Simulation summary

Formula	Space group	Functional	Result
barium manganese chloride (BaMnCl<sub>6</sub>)	C2/c, No. 15	HSE06	theoretical smallest valence-to-conduction band separation at the same k-point 1.96 eV
intermetallic Pd<sub>6</sub>AuZn<sub>2</sub>	P4<sub>2</sub>/mnm, No. 136	r²SCAN	EFG V<sub>zz</sub> (Zn) -0.79 ×10²¹ V/m²; EFG asymmetry (Zn) 0.34; Zn NQCC (absolute value) 2.34 MHz; Zn NQR frequency ν<sub>NQR</sub> (highest line) 0.688 MHz
intermetallic Ca<sub>3</sub>LaRh<sub>8</sub>	R3m, No. 160	r²SCAN	unscreened Drude plasma frequency ħω_p 4.38 eV; lowest unscreened intraband plasma energy over electric-field directions 4.25 eV; lowest volume plasmon energy E<sub>p</sub> 9.99 eV; Q<sub>LSP</sub> (−ε′/ε″) at 633 nm 0.86; total solar absorptance of an opaque surface 32 %; daylight transmittance of a 10 nm film 26 %
thallium gold chloride (Tl<sub>5</sub>AuCl<sub>8</sub>)	I-4, No. 82	r2SCAN+rVV10	occupied Cl 3p band center relative to the valence band maximum -2.42 eV